Computed values

Q: What does r2SCAN meta-GGA give for intermetallic Sr5Al5Bi (space group P-6m2)?
A: The formation energy is -0.47 eV per atom.

Task: estimate the r2SCAN meta-GGA result for intermetallic Ca5LaIn6 (space group Cmmm).
Answer: states at the Fermi level per eV per atom of its element (Ca 3d) 0.31, states at the Fermi level per eV per atom of its element (La 5d) 0.81, states at the Fermi level per eV per atom of its element (La 4f) 0.11, states at the Fermi level per eV per atom of its element (In 5s) 0.047 and states at the Fermi level per eV per atom of its element (In 5p) 0.45

Task: estimate the r2SCAN meta-GGA result for CsAgH2 (cesium silver hydride) (space group I-42d).
Answer: field gradient Vzz (H) 0.80 ×10²¹ V/m², field gradient's asymmetry (H) 0.01, quadrupole coupling size (H) 0.055 MHz and highest NQR line (H) 0.042 MHz

Task: estimate the r2SCAN meta-GGA result for Ni16Zr6Si7 G-phase.
Answer: reflectance (450 nm) 49 %, reflectance (550 nm) 55 %, reflectance (633 nm) 55 % and reflectance (650 nm) 54 %

Q: What does r2SCAN meta-GGA give for intermetallic LaPt6Ga4 (space group P-6m2) (remark: metallic, and in good metals electrons carry most of the heat)?
A: The bulk over shear modulus is 3.88, the longitudinal sound speed is 4.06 km/s, the transverse sound speed is 1.78 km/s, the mean sound speed is 2.01 km/s, the Debye temperature is 233 K and the minimum lattice thermal conductivity is 0.65 W/(m K).

Q: What does r2SCAN meta-GGA give for Yb2Cu4As3 (ytterbium copper arsenide) (space group P-62m)?
A: The mean interband ε2 from 800 to 2500 nm is 14.

Q: What does r²SCAN+rVV10 give for Cs2Ce2US6 (space group C2/m)?
A: The energy above hull is 24 meV/atom, the cohesive energy is 5.19 eV/atom, the density is 4.41 g/cm³ and the formation energy with spin-orbit coupling is -2.032 eV/atom.

Task: estimate the r²SCAN+rVV10 result for C4H4N4O8 (space group P-1).
Answer: mean electron effective mass 13.00 electron masses

Task: estimate the r²SCAN+rVV10 shifted to the HSE06 gap result for RhBa6P2I3 (space group C2/m).
Answer: refractive index at long wavelengths 2.61, electronic permittivity 6.81, refractive index at 589 nm 3.49, birefringence at long wavelengths 0.081, birefringence at 589 nm 0.262 and onset of direct absorption at 1 per μm 2.02 eV

Task: estimate the r2SCAN meta-GGA result for intermetallic Mg5TaPt6 (space group Cmmm).
Answer: width of hyperbolic range 0.00 eV and mean interband ε2 from 800 to 2500 nm 31

Task: estimate the r2SCAN meta-GGA result for intermetallic HfNiAl5 (space group P4/mmm) (remark: metallic, and in good metals electrons carry most of the heat).
Answer: electronic thermal conductivity by Wiedemann Franz at 300 K 45 W/(m K), bulk over shear modulus 1.66, longitudinal sound speed 6.23 km/s, transverse sound speed 3.60 km/s, mean sound speed 4.00 km/s, Debye temperature 473 K and minimum lattice thermal conductivity 1.2 W/(m K)

Q: What does r2SCAN meta-GGA give for La2IrO6 (lanthanum iridium oxide) (space group P21/c)?
A: The elastic constant (C44) is 52.3 GPa, the elastic constant (C55) is 34.4 GPa, the elastic constant (C66) is 48.2 GPa, the elastic constant (C15) is -3.0 GPa, the elastic constant (C25) is -4.9 GPa and the elastic constant (C35) is 11.1 GPa.

Task: estimate the r²SCAN+rVV10 result for C10H18CaCl2F2N2O4 (space group P21).
Answer: electron density of states mass 7.4 m_e, effective density of conduction states at 300 K 5.1e+20 per cm³, distance to the next conduction band 0.00 eV, hole mass 6.2 m_e, hole density of states mass 6.2 m_e and effective density of valence states at 300 K 3.8e+20 per cm³

Q: What does r2SCAN meta-GGA give for intermetallic Hf3Cu2Zn7 (space group R-3m)?
A: The states at Fermi level with spin-orbit coupling is 0.48 per eV per atom and the cohesive energy with spin-orbit coupling is 3.24 eV/atom.

Q: What does r2SCAN meta-GGA give for Y3MgPt8 (space group R3m)?
A: The colour CIELAB (L*) is 81, the colour CIELAB (a*) is -6, the colour CIELAB (b*) is -1 and the colour CIELAB (C*) is 6.

Task: estimate the r2SCAN meta-GGA result for Ce2O2CN2 (space group P63/mmc).
Answer: volume 16.0 Å³ per atom